Simulation summary

When C4H4As8 [P21/c] is calculated with hybrid DFT (HSE06), the computed band gap E_g is 1.01 eV.